MACE-MPA-0 (machine-learned potential) predicts that TlHBr2 in I4/mcm has a heat of formation of -0.73 eV per atom.